Calculated properties

Calculations on Al2RuNiMn2Ti2 (space group P-4m2) with optPBE-vdW yield a near-Fermi-level density of states (DOS, window half-width ≈ 0.4 eV) of 0.954 states/eV per atom, a spin polarisation of the electronic states near the Fermi level of -43.32 % and a maximum site-projected spin moment of 2.385 μB.